Calculated properties

crystal	case	theory	remark	longest Al-Cl bond length within the adsorbate [Å]
Al(iPr-amd)Cl<sub>2</sub>/Ni<sub>2</sub>Al<sub>3</sub>(10-11) (Al-terminated)	iPr-amd: N,N'-diisopropylacetamidinate	rev-vdW-DF2	some starts fell apart, so it may be short-lived	2.16